According to PBEsol, Mg<sub>3</sub>AuAl<sub>2</sub> (space group Pmma) has a magnetic moment of 0.00 μB per atom.

According to r²SCAN, CsSb<sub>4</sub>O<sub>6</sub>I (space group P6/mmm) has an electronic permittivity of 4.10.

According to r²SCAN, TiNbB<sub>4</sub> (space group P6/mmm) has a volume of 8.9 Å³ per atom.

At the r²SCAN level, KNaAu<sub>2</sub>Te<sub>2</sub> (space group Ibam) (remark: without LO-TO splitting) shows a highest zone-center phonon of 203 cm⁻¹.

According to r²SCAN, trirutile LiTaWO<sub>6</sub> has a formation energy of -2.67 eV per atom.

According to r²SCAN, Hg<sub>3</sub>TeS<sub>2</sub> (space group Imm2) (temperature: 300) has a Seebeck coefficient without doping at 300 K on which both models of scattering agree of -21 μV/K.

According to r²SCAN, La<sub>4</sub>O<sub>5</sub>Se (space group P-3m1) has a formation energy of -3.53 eV per atom.

At the PBEsol level, α-RuP4 (space group P21/c) shows a rise of pressure for each kelvin at fixed volume and 300 K by PBEsol of 2.55 MPa/K and an absolute value of the mean linear thermal expansion at 300 K by PBEsol of 5.3 10⁻⁶/K.

At the r²SCAN level, Zr<sub>4</sub>Tc<sub>3</sub>Pt (space group Im-3m) shows a density of 9.97 g/cm³, an energy above competing phases of 16 meV/atom, a cohesive energy of 6.54 eV/atom and a states at Fermi level of 0.45 per eV per atom.

According to r²SCAN, palmierite-type potassium strontium sulfate has an electronic permittivity of 2.49, a lowest optical vibration of -23 cm⁻¹ and a highest vibration at Γ, with the longitudinal shift of 1201 cm⁻¹.

According to r²SCAN+rVV10, quasi-harmonic to first order, K<sub>3</sub>BaSbTe (space group P-6m2) has a mean linear thermal expansion at 300 K by r2SCAN of 32.5 10⁻⁶/K, a mean Grüneisen parameter at 300 K by r2SCAN of 1.86 and a thermal pressure coefficient at 300 K by r2SCAN of 2.01 MPa/K.

According to HSE06, BaPtSe (space group P2<sub>1</sub>3) has a calculated band gap of 0.86 eV.

At the r²SCAN+D4 level, LuOAt (space group Pmmn) shows a lowest optical vibration at Γ of 18 cm⁻¹ and a highest vibration at Γ, with the longitudinal shift of 526 cm⁻¹.

According to r²SCAN, NaSrU<sub>2</sub>N<sub>5</sub> (space group P4/mmm) has a calculated band gap of 0.14 eV.

According to r²SCAN, Cs3Rh6Bi2As4 (space group I4mm) has a density of 7.43 g/cm³, an energy above competing phases of 2 meV/atom, a cohesive energy of 3.99 eV/atom and a states at Fermi level of 0.30 per eV per atom.

At the r²SCAN+rVV10 level, CaIrN (space group P4/mmm) shows a magnetic moment of 0.00 μB per atom.

At the HSE06 level, CsPt2Se3 (space group R-3m) shows a calculated least direct gap of 1.76 eV.

At the r²SCAN+rVV10 level, BiSbBr<sub>2</sub> (space group C2/m) shows a density-of-states mass of the electrons of 0.78 mₑ, an electron mass in the lightest direction of 0.17 mₑ, an electron mass in the heaviest direction of 2.71 mₑ, an electrons' distance to the next band at their edge of 0.43 eV, a density-of-states mass of the holes of 0.44 mₑ and a hole mass in the lightest direction of 0.29 mₑ.

According to r²SCAN, Ti<sub>2</sub>TlC MAX phase has a phonon-limited resistivity at 300 K along the best direction in r2SCAN of 8.95 μΩ cm, a ratio of the highest to the lowest resistivity by direction in r2SCAN of 5.23, a phonon-limited resistivity at 77 K by Ziman's formula in r2SCAN of 1.22 μΩ cm, a rise of the phonon-limited resistivity with temperature at 300 K in r2SCAN of 0.42 % per K, a Drude lifetime of the electrons at 300 K of 31.2 fs and a plasma energy in r2SCAN of 3.58 eV.

At the PBEsol level, anatase IrO2 (space group I41/amd) shows a formation energy of -0.58 eV per atom. In the lab, IrO2 (P42/mnm) shows a formation enthalpy of -58 kcal/mol (298 K).

At the r²SCAN+rVV10 level, AcTeI (space group P4/nmm) shows a density of 7.24 g/cm³, an energy above competing phases of 106 meV/atom and a cohesive energy of 4.38 eV/atom.

At the r²SCAN+rVV10 level, monoclinic WOSeCl6 (space group C2, No. 5) shows a volume of 25.1 Å³ per atom.

According to PET-OMat, harmonic (on a structure that the potential relaxed and DFT didn't), MgIrH<sub>3</sub> (space group Cmcm) (element: H) has a lowest optical phonon at Γ (negative if imaginary) by a learned potential of 81 cm⁻¹, a highest phonon at Γ without the LO shift by a learned potential of 1932 cm⁻¹, a lowest phonon among the waves that double the cell (negative if imaginary) by a learned potential of 10 cm⁻¹, a most imaginary phonon (negative, or 0 if there is none) by a learned potential of 0 cm⁻¹, a top of the phonon spectrum by a learned potential of 1938 cm⁻¹ and a mean phonon frequency by a learned potential of 730 cm⁻¹.

At the r²SCAN+rVV10 level, CaMgNiH<sub>4</sub> (space group P2<sub>1</sub>3) shows a hole mass in the lightest direction of 1.83 mₑ, a hole mass in the heaviest direction of 1.83 mₑ, a density-of-states mass of the holes of 9.99 mₑ, a holes' distance to the next band at their edge of 0.13 eV, a holes' least distance to the next band, among the states near their edge of 0.00 eV and a distance from the holes' edge to the other spin's of 0.00 eV.